{"formula": "neutral complex [VF2(OH)(H2O)3] in water", "case": "six-coordinate octahedral, total spin 1", "xc": "ωB97M-V/SMD//B3LYP-D4 with no outer waters", "Wiberg index W_V–F": 0.51, "bond order between vanadium and coordinated OH⁻ from Wiberg analysis": 0.77, "smallest V–O(water) Wiberg bond index (WBI)": 0.20, "greatest V–Ow Wiberg index among the water ligands": 0.27}